First-principles data

scheelite-type barium tungstate, -1% (100) biaxial strain / SevenNet-0 (machine-learned potential) / energy relative to the unstrained cell 0.724 meV/atom / mean in-plane stress, positive in tension -0.644 GPa
orthorhombic BO2SeY (Cmc2_1), +2.4% [010] uniaxial strain / r2SCAN / energy relative to the unstrained cell 1.939 meV/atom / uniaxial stress, positive in tension 1.495 GPa
monoclinic Pb3S2Sn3Te4 (Pm), -1% [100] uniaxial strain / N12 / energy relative to the unstrained cell 0.382 meV/atom / uniaxial stress, positive in tension -0.369 GPa
orthorhombic O4PtSn (Cmmm), -1.5% (100) biaxial strain / rev-vdW-DF2 / energy relative to the unstrained cell 9.769 meV/atom / mean in-plane stress, positive in tension -8.750 GPa
tetragonal O10YZr4 (I4/m), under +3% shear between [110] and [001] / PET-OMat-S (machine-learned potential) / energy relative to the unstrained cell 1.667 meV/atom / shear stress 1.554 GPa
InGa4AlN6 (P3), -1.5% uniaxial strain along [0001], other dimensions held / PET-OMAD-S (machine-learned potential) / energy relative to the unstrained cell 2.800 meV/atom / uniaxial stress, positive in tension -5.113 GPa
orthorhombic KNaO6Ta2 (Amm2), +3% biaxial strain in (100), no Poisson relaxation / SevenNet-0 (machine-learned potential) / energy relative to the unstrained cell 19.37 meV/atom / mean in-plane stress, positive in tension 7.067 GPa
orthorhombic AgAu7CuSn3 (Imm2), +1.2% [010] uniaxial strain / MACE-MPA-0 (machine-learned potential) / energy relative to the unstrained cell 0.233 meV/atom / uniaxial stress, positive in tension 0.330 GPa
rhombohedral Bi8Te3 (R-3m), -1% (0001) biaxial strain / GFN1-xTB (tight binding) / energy relative to the unstrained cell 1.332 meV/atom / mean in-plane stress, positive in tension -0.656 GPa
Ta3Rh5 (Cmmm), -2.4% biaxial strain in the (010) plane / r2SCAN (remark: doubtful) / energy relative to the unstrained cell 22.90 meV/atom
tetragonal IrTi, under +5.4% shear between [001] and [100] / MACE-MPA-0 (machine-learned potential) / energy relative to the unstrained cell 8.484 meV/atom / shear stress 3.440 GPa
LaCo2B2 (I4/mmm), +1.5% uniaxial strain along [001] / PET-MAD-S 1.6 (machine-learned potential) / energy relative to the unstrained cell 1.678 meV/atom / uniaxial stress, positive in tension 2.781 GPa
Ga2NSb (P3m1), +4.5% shear strain between [1-100] and [0001] / PBEsol (remark: doubtful) / energy relative to the unstrained cell 0.939 meV/atom
rhombohedral CsHgN3O6 (R3), -1.5% (0001) biaxial strain / r2SCAN / energy relative to the unstrained cell 1.289 meV/atom / mean in-plane stress, positive in tension -0.664 GPa
orthorhombic Cu2TaW3 (Cmmm), -3% [010] uniaxial strain / PET-MAD-S 1.6 (machine-learned potential) / energy relative to the unstrained cell 10.72 meV/atom / uniaxial stress, positive in tension -7.490 GPa
monoclinic HgPb5Se6 (C2/m), +0.75% (001) biaxial strain / PBEsol / energy relative to the unstrained cell 0.582 meV/atom / mean in-plane stress, positive in tension 0.465 GPa
orthorhombic Ag2MgSe4Te (Imma), -0.5% (010) biaxial strain / SevenNet-0 (machine-learned potential) / energy relative to the unstrained cell 0.205 meV/atom / mean in-plane stress, positive in tension -0.280 GPa
cubic iridium dioxide (IrO2) (Pa-3), -3% (001) biaxial strain / PET-OMat-S (machine-learned potential) / energy relative to the unstrained cell 25.42 meV/atom / mean in-plane stress, positive in tension -13.92 GPa
tetragonal Cu2NaS4V (P-42m), +2.4% [110] uniaxial strain / r2SCAN / energy relative to the unstrained cell 1.995 meV/atom / uniaxial stress, positive in tension 1.163 GPa
tetragonal BaSb2Zn (P4/nmm), +2.4% biaxial strain in (001), no Poisson relaxation / HSE06 / energy relative to the unstrained cell 11.69 meV/atom / mean in-plane stress, positive in tension 2.413 GPa
TiCo8 (I4/mmm), -1.6% uniaxial strain along [001] / PET-OMat-S (machine-learned potential) / energy relative to the unstrained cell 1.135 meV/atom / uniaxial stress, positive in tension -2.038 GPa
orthorhombic Co3FeMnNi3 (Cccm), +2% biaxial strain in (001), no Poisson relaxation / MEAM (force field) / energy relative to the unstrained cell 11.54 meV/atom / mean in-plane stress, positive in tension 7.834 GPa
cubic Au3Mo4O12 (Im-3), +1% (001) biaxial strain / PET-OMat-S (machine-learned potential) / energy relative to the unstrained cell 2.116 meV/atom / mean in-plane stress, positive in tension 2.594 GPa
monoclinic MnNi2 (P2_1/m), -1.5% [100] uniaxial strain / MEAM (force field) / energy relative to the unstrained cell 1.731 meV/atom / uniaxial stress, positive in tension -3.313 GPa